Within r2SCAN meta-GGA, Tm4Ni2C5 [Pmm2, No. 25] is found to have an energy of formation of -0.55 eV/atom.
Within r2SCAN+U+rVV10, Mg2VCl6 [C2/m, No. 12] is found to have an energy of formation of -1.98 eV/atom.